Computed values

| Compound | Symmetry | Method | Result | expt. |
|---|---|---|---|---|
| Cu9Ge | P-1 | r²SCAN | magnetic moment 0.00 μB per atom | - |
| magnesium indium selenide | I-4 | HSE | magnetic moment 0.00 μB per atom | - |
| Mg3NSb | Pm-3m | AFQMC on cohesion (with the RPA's size correction) | cohesive energy by AFQMC 3.28 eV per atom; share of the cohesive energy that comes from correlation 49 % | - |
| Ga5TiO4 | C2/m | r²SCAN | formation energy -1.65 eV per atom | - |
| AlCaCo2Si2 | Cmmm | r²SCAN | formation energy -0.36 eV per atom | - |
| AlCr3Fe5NNi3O15 | Cm | r²SCAN | formation energy -1.84 eV per atom | - |
| BaGe3Zn | Pnma | r²SCAN | formation energy -0.39 eV per atom | - |
| Ag2AlBO4 | Pc | r²SCAN | magnetic moment 0.00 μB per atom | - |
| indium(II) sulfide | P63/mmc | r2SCAN+rVV10 | density 4.61 g/cm³; cohesive energy 3.55 eV/atom | InS (Pnnm): density = 5.18 g/cm³ |
| B6Fe6Os3TiY2 | R-3m | r²SCAN | density 9.37 g/cm³; energy above competing phases 183 meV/atom; cohesive energy 5.98 eV/atom; states at Fermi level 0.49 per eV per atom | - |
| Co2ZrSe3 | R-3m | r2SCAN+rVV10 | volume 19.9 Å³ per atom | - |
| C8MnTi15 | R3m | GGA-PBEsol | shear modulus 71 GPa; Young's modulus 183 GPa | - |